Relaxed structures from a DFT study of a Si dangling bond (backed by two Si and one O) near the interface of Al2O3 on Si(001)

They can include metastable forms and reference structures, such as a clean host or a free molecule. Learned potentials proposed many of the starting structures, and made any amorphous part.

A reaction's end (Al54H4O93Si104, charge +1, net moment 1 μB), relaxed in r2SCAN:
255
Lattice="10.8885 0 0 0 10.8885 0 0.0498 0.3116 31.9149" pbc="T T T"
O 1.451 4.245 0.037
O 4.03 7.095 0.108
Si 8.367 2.579 0.542
Si 0.236 5.295 0.52
Si 5.102 5.922 0.526
Si 6.003 10.429 0.485
Si 7.734 8.761 0.629
Si 10.693 0.439 0.672
Si 2.562 3.188 0.687
Si 3.038 8.258 0.71
Si 6.863 1.337 1.833
Si 1.379 6.963 1.8
Si 6.802 6.975 1.832
Si 1.429 1.55 1.949
Si 9.563 4.165 1.868
Si 9.49 9.695 1.874
Si 4.101 4.342 1.977
Si 4.311 9.68 1.994
Si 5.512 2.839 3.143
Si 2.84 0.157 3.225
Si 8.202 5.591 3.154
Si 0.03 8.315 3.165
Si 8.203 0.136 3.339
Si 0.005 2.856 3.313
Si 2.704 5.662 3.304
Si 5.541 8.269 3.366
Si 6.853 4.217 4.533
Si 1.415 9.675 4.54
Si 4.153 1.539 4.589
Si 1.379 4.248 4.634
Si 9.555 6.958 4.552
Si 9.563 1.5 4.671
Si 4.103 6.96 4.664
Si 6.879 9.643 4.698
Si 5.49 5.56 5.942
Si 0.069 0.125 5.957
Si 5.486 0.159 5.983
Si 2.768 2.876 5.96
Si 8.191 2.891 5.971
Si 0.017 5.614 5.967
Si 2.745 8.339 5.975
Si 8.244 8.283 6.008
Si 1.41 1.5 7.32
Si 6.848 1.52 7.342
Si 4.13 4.228 7.315
Si 9.556 4.245 7.331
Si 6.844 6.922 7.325
Si 1.395 6.967 7.33
Si 4.11 9.686 7.335
Si 9.606 9.668 7.332
Si 2.751 0.142 8.708
Si 8.233 0.146 8.685
Si 0.031 2.861 8.682
Si 5.476 2.883 8.694
Si 2.775 5.593 8.677
Si 8.204 5.589 8.712
Si 0.054 8.324 8.71
Si 5.482 8.305 8.683
Si 4.119 1.511 10.029
Si 1.401 4.23 10.02
Si 9.564 6.98 10.044
Si 6.866 9.667 10.029
Si 9.568 1.505 10.078
Si 6.846 4.225 10.061
Si 4.133 6.939 10.059
Si 1.394 9.675 10.087
Si 5.519 0.175 11.366
Si 2.742 2.849 11.388
Si 8.175 2.855 11.444
Si 0.041 5.609 11.371
Si 5.529 5.607 11.446
Si 2.761 8.292 11.425
Si 8.21 8.32 11.441
Si 0.024 0.137 11.476
Si 4.158 4.171 12.696
Si 9.537 4.288 12.707
Si 4.181 9.686 12.672
Si 1.399 1.517 12.802
Si 6.825 1.481 12.834
Si 1.377 6.93 12.777
Si 6.9 6.961 12.848
Si 9.515 9.683 12.851
Si 2.814 5.516 14.022
Si 10.836 2.936 14.068
Si 5.527 8.422 14.113
Si 2.851 10.991 14.068
Si 5.443 2.857 14.183
Si 8.268 5.566 14.237
Si 10.874 8.271 14.173
Si 8.142 0.144 14.287
Si 4.152 6.964 15.258
Si 1.44 4.178 15.37
Si 1.429 9.674 15.366
Si 9.489 1.652 15.525
Si 6.825 4.19 15.541
Si 4.093 1.466 15.568
Si 9.594 6.937 15.682
Si 6.76 9.684 15.725
Si 0.442 0.59 16.434
Si 2.148 2.271 16.594
Si 2.673 8.14 16.625
Si 5.681 5.899 16.66
Si 0.517 5.8 16.769
Si 7.972 8.096 17.043
Si 5.581 0.431 17.124
Si 7.947 2.722 17.065
O 1.571 7.017 17.141
O 6.849 6.901 17.281
O 6.954 1.383 17.52
H 4.888 5.354 17.778
O 3.604 8.718 17.793
H 0.111 0.287 17.852
O 2.202 2.348 18.248
O 0.433 5.035 18.206
O 8.524 8.752 18.398
O 8.292 3.355 18.481
O 5.177 0.374 18.749
Al 1.617 0.851 19.311
Al 1.053 3.629 19.269
O 1.51 10.028 19.267
Al 7.02 0.88 19.439
Al 3.752 8.262 19.458
O 8.781 0.61 19.609
O 2.497 4.668 19.604
O 5.455 7.622 19.581
O 0.337 2.048 19.677
O 5.414 4.708 19.822
Al 1.17 6.05 19.775
O 7.929 5.617 19.865
Al 8.652 9.631 19.946
Al 6.265 6.158 20.04
O 2.261 7.475 19.991
O 10.702 7.212 20.097
Al 7.642 3.78 20.167
O 6.583 2.303 20.321
O 6.909 10.151 20.314
Al 0.87 8.787 20.357
Al 4.43 11.085 20.448
O 2.888 1.045 20.534
Al 9.832 1.596 20.64
Al 3.908 4.43 20.583
O 0.262 4.686 20.574
Al 9.138 6.625 20.717
O 4.291 9.385 20.715
O 10.186 9.637 20.801
Al 6.038 8.694 20.989
O 8.099 8.109 21.093
O 9.078 3.128 21.171
O 4.139 3.035 21.633
O 6.108 6.644 21.78
O 5.245 0.728 21.932
O 10.632 0.932 22.045
O 3.417 5.506 22.003
Al 2.803 1.929 22.072
Al 5.856 2.502 22.078
O 6.937 4.065 22.054
O 1.395 9.218 22.11
Al 10.461 4.428 22.163
O 9.097 5.683 22.243
O 1.52 3.144 22.363
Al 10.653 10.036 22.521
O 6.236 9.141 22.749
Al 4.662 6.473 22.759
O 7.379 1.673 22.909
Al 8.22 8.449 22.9
Al 6.685 10.934 22.923
Al 8.337 3.122 22.983
Al 2.187 4.658 22.985
O 0.734 5.617 23.057
Al 7.237 5.577 23.11
O 10.011 8.307 23.178
O 2.177 0.916 23.347
O 3.994 7.969 23.27
O 8.373 10.224 23.25
Al 2.442 8.779 23.415
Al 0.423 1.793 23.538
O 10.079 3.164 23.461
O 5.305 2.732 23.968
O 5.501 5.568 23.982
Al 10.917 6.999 23.957
O 7.668 7.15 23.963
O 10.759 10.83 24.248
O 7.959 4.348 24.316
Al 4.995 9.185 24.285
O 3.006 4.125 24.426
O 5.759 10.832 24.514
O 1.478 7.853 24.581
Al 4.766 4.206 24.713
O 3.225 9.781 24.71
Al 9.145 10.491 24.844
Al 2.173 0.452 25.1
Al 5.094 1.427 25.098
O 1.051 2.057 25.315
O 10.261 6.161 25.36
Al 8.88 5.065 25.599
O 5.72 8.289 25.65
O 3.466 1.585 25.711
Al 7.409 7.681 25.655
O 8.563 9.052 25.701
Al 2.325 3.169 25.861
O 8.575 0.618 26.191
Al 2.007 8.438 26.211
O 7.727 6.098 26.448
O 1.454 10.222 26.435
O 4.501 4.348 26.488
O 1.857 4.92 26.545
O 5.893 2.027 26.567
O 9.882 4.228 26.816
O 3.479 7.441 26.76
Al 0.29 5.746 26.918
Al 3.397 5.707 27.065
Al 7.369 1.376 27.181
O 0.807 7.521 27.19
Al 5.193 8.113 27.419
Al 8.239 9.755 27.368
O 2.739 2.9 27.741
Al 4.735 2.867 27.678
O 7.262 8.291 27.68
Al 0.419 10.866 27.736
Al 9.684 2.982 27.996
O 9.95 9.726 27.962
O 7.974 2.652 28.182
Al 7.622 6.59 28.175
O 7.062 10.89 28.217
O 10.628 1.524 28.335
O 5.664 6.547 28.267
O 4.687 9.428 28.379
O 9.445 6.888 28.533
Al 10.651 8.133 28.491
O 0.525 5.226 28.686
O 4.438 1.356 28.772
O 3.324 5.284 28.849
Al 2.709 1.542 28.948
Al 1.916 4.196 28.882
O 1.804 10.941 28.931
O 5.607 3.778 28.958
Al 5.46 10.757 29.113
O 7.966 5.227 29.3
Al 5.009 5.402 29.415
Al 7.289 3.639 29.53
Al 9.819 5.41 29.617
O 9.913 3.515 29.689
O 1.656 2.692 29.903
O 0.572 8.574 29.899
Al 10.86 2.074 30.173
Al 1.408 9.942 30.371
O 5.706 10.919 30.836
O 0.394 0.428 31.028
O 5.529 5.554 31.036
O 7.532 3.161 31.155
O 10.29 6.018 31.17
H 8.206 8.692 31.162
H 3.437 2.876 31.531
O 2.625 9.63 31.506
O 9.784 1.985 31.886

A reaction's end (Al54H4O93Si104, charge +1, net moment 1 μB), relaxed in r2SCAN:
255
Lattice="10.8885 0 0 0 10.8885 0 0.0498 0.3116 31.9149" pbc="T T T"
O 1.451 4.236 0.034
O 4.028 7.085 0.109
Si 8.365 2.574 0.545
Si 0.237 5.288 0.524
Si 5.102 5.914 0.529
Si 6 10.424 0.488
Si 7.729 8.754 0.632
Si 10.69 0.434 0.675
Si 2.56 3.178 0.693
Si 3.037 8.248 0.714
Si 6.861 1.33 1.836
Si 1.379 6.953 1.806
Si 6.799 6.966 1.837
Si 9.561 4.158 1.871
Si 9.487 9.687 1.875
Si 1.425 1.541 1.955
Si 4.101 4.332 1.978
Si 4.309 9.672 1.998
Si 5.508 2.829 3.147
Si 2.835 0.146 3.229
Si 8.199 5.581 3.158
Si 0.026 8.304 3.167
Si 8.2 0.125 3.341
Si 10.889 2.846 3.318
Si 2.703 5.648 3.308
Si 5.537 8.259 3.371
Si 6.85 4.205 4.539
Si 1.41 9.662 4.545
Si 4.149 1.527 4.594
Si 1.376 4.237 4.64
Si 9.552 6.947 4.558
Si 9.559 1.488 4.678
Si 4.101 6.945 4.669
Si 6.877 9.632 4.704
Si 5.488 5.548 5.947
Si 0.064 0.112 5.96
Si 5.482 0.147 5.984
Si 2.763 2.863 5.962
Si 8.184 2.876 5.974
Si 0.011 5.6 5.968
Si 2.739 8.321 5.973
Si 8.242 8.272 6.012
Si 1.405 1.485 7.327
Si 4.128 4.211 7.321
Si 9.548 4.231 7.335
Si 6.845 6.909 7.334
Si 1.389 6.952 7.336
Si 4.106 9.665 7.332
Si 9.603 9.655 7.343
Si 6.844 1.505 7.351
Si 2.746 0.115 8.696
Si 8.227 0.13 8.69
Si 0.02 2.845 8.679
Si 5.471 2.867 8.696
Si 2.769 5.575 8.673
Si 8.2 5.571 8.716
Si 0.05 8.307 8.713
Si 5.48 8.294 8.679
Si 4.12 1.471 10.02
Si 1.394 4.211 10.019
Si 6.859 9.651 10.041
Si 9.561 1.492 10.086
Si 6.838 4.21 10.072
Si 4.131 6.923 10.053
Si 9.561 6.964 10.055
Si 1.389 9.66 10.094
Si 2.718 2.789 11.35
Si 5.52 0.161 11.376
Si 8.167 2.841 11.446
Si 0.039 5.587 11.373
Si 5.516 5.598 11.441
Si 2.782 8.288 11.411
Si 8.195 8.296 11.441
Si 10.903 0.117 11.472
Si 4.157 4.099 12.642
Si 9.525 4.277 12.719
Si 4.181 9.673 12.696
Si 1.391 1.488 12.81
Si 1.369 6.964 12.765
Si 9.5 9.665 12.849
Si 6.819 1.476 12.855
Si 6.893 6.934 12.867
Si 2.626 5.314 13.867
Si 10.814 2.901 14.051
Si 5.576 8.441 14.119
Si 2.846 10.975 14.077
Si 5.423 2.846 14.194
Si 8.252 5.552 14.249
Si 10.86 8.268 14.168
Si 8.142 11.022 14.288
H 3.959 5.829 14.649
Si 1.382 4.127 15.416
Si 1.4 9.673 15.37
Si 9.483 1.637 15.534
Si 4.301 7.113 15.506
Si 4.087 1.447 15.585
Si 6.81 4.175 15.57
Si 9.591 6.934 15.675
Si 6.784 9.684 15.766
Si 0.421 0.578 16.455
Si 2.145 2.234 16.61
Si 2.582 8.156 16.665
Si 0.473 5.788 16.768
Si 5.785 5.869 16.816
Si 5.586 0.432 17.136
Si 7.959 2.711 17.065
Si 8.037 8.117 17.059
O 1.531 6.997 17.178
O 6.988 6.862 17.365
O 6.962 1.381 17.539
O 3.575 8.722 17.793
H 0.083 0.266 17.868
O 0.383 5.014 18.197
O 2.2 2.345 18.26
O 8.593 8.794 18.4
O 8.331 3.357 18.471
O 5.172 0.381 18.76
Al 1.618 0.86 19.322
Al 1.022 3.639 19.271
O 1.519 10.035 19.266
Al 7.02 0.893 19.449
Al 3.76 8.269 19.461
O 8.782 0.627 19.629
O 2.461 4.684 19.586
O 5.476 7.659 19.553
O 0.334 2.052 19.686
O 5.347 4.787 19.696
Al 1.161 6.065 19.765
O 7.932 5.617 19.872
Al 6.267 6.176 20.01
O 2.265 7.484 19.991
Al 8.667 9.649 19.957
O 10.704 7.233 20.092
Al 7.699 3.783 20.156
O 6.593 2.343 20.298
O 6.919 10.159 20.312
Al 0.878 8.8 20.364
Al 4.422 0.201 20.453
O 2.882 1.05 20.549
Al 3.893 4.46 20.539
O 0.235 4.713 20.567
Al 9.841 1.597 20.658
Al 9.148 6.627 20.721
O 4.294 9.389 20.723
O 10.2 9.659 20.812
Al 6.048 8.702 20.986
O 8.114 8.117 21.093
O 9.096 3.134 21.181
O 4.146 3.064 21.592
O 6.101 6.665 21.751
O 5.261 0.75 21.913
O 6.938 4.09 22.031
O 3.421 5.527 21.979
O 10.643 0.946 22.062
Al 2.802 1.968 22.065
Al 5.861 2.527 22.055
O 1.405 9.232 22.116
Al 10.483 4.439 22.174
O 9.104 5.689 22.249
O 1.518 3.187 22.337
Al 10.664 10.048 22.532
Al 4.666 6.488 22.743
O 6.245 9.157 22.745
O 7.385 1.694 22.892
Al 8.228 8.464 22.899
Al 6.694 10.953 22.914
Al 8.344 3.139 22.98
Al 2.199 4.687 22.974
O 0.745 5.643 23.055
Al 7.244 5.59 23.101
O 10.018 8.322 23.185
O 8.383 10.242 23.245
O 4.002 7.977 23.274
O 2.181 0.964 23.351
Al 2.454 8.791 23.419
O 10.087 3.179 23.473
Al 0.424 1.801 23.558
O 5.304 2.747 23.948
O 5.505 5.579 23.962
Al 0.037 7.016 23.964
O 7.666 7.163 23.955
O 7.957 4.358 24.309
Al 5.005 9.203 24.279
O 10.767 10.841 24.259
O 3.011 4.136 24.41
O 5.772 10.851 24.504
O 1.486 7.872 24.587
Al 4.77 4.22 24.702
O 3.242 9.815 24.685
Al 9.148 10.503 24.845
Al 2.19 0.469 25.1
Al 5.104 1.446 25.086
O 1.058 2.07 25.327
O 10.263 6.168 25.358
Al 8.882 5.07 25.595
O 5.722 8.303 25.646
O 3.479 1.607 25.711
Al 7.41 7.69 25.651
O 8.561 9.062 25.694
Al 2.332 3.189 25.861
O 8.578 0.63 26.188
Al 2.004 8.44 26.225
O 7.728 6.104 26.441
O 1.472 10.229 26.436
O 4.498 4.357 26.477
O 1.861 4.936 26.526
O 5.903 2.045 26.556
O 9.882 4.232 26.813
O 3.48 7.451 26.761
Al 0.291 5.746 26.918
Al 3.396 5.716 27.065
Al 7.372 1.385 27.18
O 0.806 7.523 27.192
Al 5.197 8.12 27.418
Al 8.241 9.762 27.365
O 2.74 2.914 27.744
Al 4.736 2.873 27.67
O 7.267 8.294 27.675
Al 0.428 10.87 27.737
Al 9.689 2.985 27.997
O 9.954 9.73 27.951
O 7.978 2.656 28.184
Al 7.625 6.592 28.171
O 7.062 10.896 28.21
O 10.632 1.525 28.335
O 5.666 6.552 28.263
O 4.69 9.434 28.377
O 9.447 6.887 28.53
Al 10.647 8.138 28.49
O 0.531 5.225 28.682
O 4.442 1.361 28.762
O 3.325 5.293 28.848
Al 2.713 1.549 28.947
O 5.609 3.785 28.95
Al 1.921 4.199 28.903
O 1.811 10.944 28.933
Al 5.463 10.762 29.114
O 7.968 5.229 29.296
Al 5.012 5.408 29.414
Al 7.288 3.642 29.531
Al 9.822 5.41 29.619
O 9.919 3.518 29.689
O 1.659 2.69 29.907
O 0.571 8.584 29.893
Al 10.86 2.074 30.179
Al 1.412 9.945 30.375
O 5.705 10.921 30.836
O 0.397 0.428 31.03
O 5.531 5.552 31.035
O 7.534 3.16 31.154
O 10.298 6.017 31.169
H 8.198 8.684 31.164
H 3.433 2.862 31.537
O 2.626 9.619 31.507
O 9.783 1.98 31.884

A reaction's end (Al54H4O93Si104, charge +1, net moment 1 μB), relaxed in HSE06:
255
Lattice="10.8885 0 0 0 10.8885 0 0.0498 0.3116 31.9149" pbc="T T T"
O 1.425 4.231 0.091
O 4.012 7.093 0.135
Si 0.218 5.291 0.542
Si 5.091 5.926 0.535
Si 5.996 10.425 0.504
Si 8.365 2.582 0.552
Si 10.687 0.459 0.68
Si 2.542 3.183 0.723
Si 3.019 8.252 0.732
Si 7.726 8.766 0.664
Si 6.859 1.339 1.842
Si 1.366 6.957 1.821
Si 9.545 4.169 1.889
Si 6.785 6.978 1.851
Si 9.486 9.709 1.89
Si 1.412 1.552 1.984
Si 4.098 4.342 1.987
Si 4.298 9.68 2.005
Si 2.832 0.157 3.243
Si 5.508 2.84 3.153
Si 8.188 5.596 3.171
Si 0.022 8.321 3.179
Si 10.879 2.864 3.336
Si 2.699 5.661 3.317
Si 8.197 0.144 3.351
Si 5.529 8.274 3.38
Si 6.844 4.219 4.546
Si 4.148 1.543 4.599
Si 1.373 4.252 4.647
Si 9.546 6.964 4.562
Si 1.409 9.675 4.554
Si 9.552 1.506 4.689
Si 4.094 6.963 4.677
Si 6.873 9.649 4.706
Si 0.064 0.13 5.965
Si 5.482 0.165 5.99
Si 2.764 2.88 5.968
Si 8.183 2.897 5.985
Si 0.012 5.622 5.974
Si 5.483 5.564 5.95
Si 2.739 8.343 5.986
Si 8.238 8.29 6.015
Si 1.407 1.503 7.326
Si 4.126 4.232 7.321
Si 9.553 4.252 7.337
Si 6.84 6.927 7.329
Si 1.39 6.972 7.338
Si 4.108 9.691 7.34
Si 9.602 9.672 7.338
Si 6.842 1.525 7.35
Si 2.75 0.148 8.71
Si 8.232 0.152 8.688
Si 0.03 2.867 8.684
Si 5.472 2.889 8.699
Si 2.773 5.598 8.68
Si 8.202 5.596 8.714
Si 0.051 8.331 8.714
Si 5.481 8.311 8.684
Si 4.118 1.516 10.031
Si 1.401 4.234 10.02
Si 9.563 6.985 10.044
Si 6.866 9.671 10.028
Si 9.569 1.511 10.078
Si 6.844 4.232 10.06
Si 4.133 6.946 10.058
Si 1.394 9.681 10.088
Si 5.522 0.181 11.362
Si 2.742 2.855 11.388
Si 8.176 2.862 11.439
Si 0.044 5.615 11.366
Si 5.53 5.615 11.443
Si 2.764 8.299 11.422
Si 8.211 8.326 11.438
Si 0.027 0.145 11.474
Si 4.161 4.178 12.689
Si 9.541 4.294 12.697
Si 4.186 9.692 12.665
Si 1.402 1.523 12.802
Si 6.828 1.489 12.826
Si 1.381 6.936 12.77
Si 6.903 6.966 12.843
Si 9.519 9.69 12.843
Si 2.817 5.523 14.015
Si 10.837 2.943 14.061
Si 5.531 8.428 14.107
Si 2.862 10.999 14.062
Si 5.449 2.868 14.174
Si 8.277 5.574 14.226
Si 10.88 8.277 14.162
Si 8.147 0.152 14.273
Si 4.164 6.965 15.251
Si 1.443 9.675 15.348
Si 1.441 4.184 15.357
Si 9.494 1.656 15.512
Si 6.84 4.197 15.526
Si 4.102 1.478 15.557
Si 9.602 6.945 15.67
Si 6.77 9.694 15.709
Si 0.458 0.597 16.405
Si 2.15 2.278 16.574
Si 2.682 8.139 16.614
Si 5.702 5.906 16.65
Si 0.523 5.804 16.763
Si 7.984 8.111 17.026
Si 5.598 0.443 17.106
Si 7.956 2.728 17.053
O 1.574 7.022 17.112
O 6.861 6.922 17.253
O 6.969 1.388 17.503
H 0.134 0.293 17.825
H 4.933 5.351 17.778
O 3.599 8.707 17.793
O 2.182 2.353 18.227
O 0.448 5.046 18.203
O 8.533 8.764 18.381
O 8.294 3.355 18.47
O 5.195 0.383 18.727
Al 1.617 0.854 19.305
Al 1.055 3.629 19.264
O 1.491 10.035 19.275
Al 7.031 0.885 19.427
Al 3.744 8.257 19.456
O 8.787 0.607 19.606
O 2.491 4.664 19.619
O 5.442 7.606 19.605
O 0.342 2.048 19.678
O 5.395 4.71 19.824
Al 1.163 6.045 19.779
O 7.919 5.609 19.866
Al 8.652 9.628 19.937
O 2.25 7.475 19.986
Al 6.257 6.145 20.066
O 10.696 7.204 20.101
Al 7.651 3.773 20.159
O 6.587 2.304 20.309
O 6.912 10.153 20.295
Al 4.445 0.208 20.423
Al 0.861 8.784 20.357
O 2.903 1.054 20.512
Al 9.837 1.592 20.637
Al 3.901 4.426 20.597
O 0.257 4.677 20.57
Al 9.128 6.622 20.715
O 4.295 9.4 20.686
O 10.175 9.626 20.806
Al 6.034 8.709 20.972
O 8.087 8.104 21.083
O 9.076 3.121 21.162
O 4.142 3.029 21.639
O 6.116 6.619 21.799
O 5.25 0.728 21.914
O 10.631 0.922 22.039
O 3.417 5.497 22.02
Al 2.813 1.913 22.066
Al 5.862 2.498 22.07
O 6.94 4.056 22.052
O 1.384 9.202 22.112
Al 10.454 4.43 22.157
O 9.095 5.68 22.237
O 1.534 3.128 22.373
Al 10.648 10.028 22.521
O 6.23 9.139 22.733
Al 4.665 6.466 22.768
O 7.375 1.669 22.905
Al 8.213 8.442 22.892
Al 6.679 10.93 22.915
Al 8.337 3.118 22.972
Al 2.185 4.646 22.991
O 0.731 5.607 23.053
Al 7.235 5.571 23.109
O 10.003 8.3 23.181
O 8.361 10.215 23.249
O 2.175 0.893 23.329
O 3.993 7.967 23.261
O 10.081 3.157 23.441
Al 2.436 8.767 23.412
Al 0.432 1.789 23.52
O 5.306 2.729 23.97
O 5.5 5.561 23.991
Al 10.915 6.991 23.952
O 7.664 7.146 23.96
O 10.75 10.824 24.242
O 7.972 4.347 24.308
Al 4.989 9.178 24.279
O 2.999 4.138 24.445
O 5.743 10.826 24.495
O 1.476 7.84 24.576
Al 4.765 4.198 24.714
O 3.213 9.761 24.711
Al 9.139 10.478 24.839
Al 2.165 0.44 25.086
Al 5.095 1.421 25.093
O 1.059 2.049 25.297
O 10.277 6.146 25.359
Al 8.887 5.063 25.594
O 5.718 8.291 25.645
O 3.464 1.569 25.683
Al 7.407 7.679 25.651
O 8.564 9.041 25.694
Al 2.343 3.14 25.855
O 8.552 0.591 26.192
Al 2.01 8.434 26.203
O 7.739 6.099 26.442
O 1.457 10.219 26.439
O 4.515 4.34 26.488
O 5.887 2.008 26.571
O 1.865 4.884 26.606
O 9.881 4.224 26.814
O 3.481 7.433 26.756
Al 0.289 5.743 26.925
Al 3.421 5.701 27.066
Al 7.365 1.363 27.192
O 0.811 7.517 27.185
Al 5.203 8.112 27.419
Al 8.24 9.755 27.354
O 2.775 2.872 27.721
Al 4.75 2.863 27.689
O 7.263 8.286 27.665
Al 0.427 10.862 27.744
O 9.951 9.727 27.943
Al 9.682 2.982 27.998
O 7.975 2.644 28.18
Al 7.631 6.588 28.166
O 7.068 10.881 28.229
O 10.633 1.526 28.329
O 5.671 6.542 28.261
O 4.704 9.42 28.388
O 9.446 6.893 28.538
Al 10.65 8.138 28.479
O 0.518 5.231 28.688
O 4.452 1.352 28.792
Al 1.921 4.201 28.799
O 3.339 5.273 28.838
O 1.809 10.953 28.942
Al 2.724 1.547 28.952
O 5.623 3.779 28.964
Al 5.47 10.747 29.13
O 7.976 5.226 29.291
Al 5.019 5.4 29.416
Al 7.307 3.638 29.534
Al 9.824 5.414 29.622
O 9.91 3.512 29.686
O 1.664 2.718 29.865
O 0.561 8.609 29.879
Al 10.88 2.088 30.163
Al 1.403 9.957 30.381
O 5.71 10.903 30.853
O 0.406 0.458 31.04
O 5.516 5.574 31.039
O 7.538 3.175 31.164
O 10.29 6.007 31.18
H 8.202 8.694 31.202
O 2.594 9.617 31.532
H 3.386 2.854 31.557
O 9.784 1.999 31.899
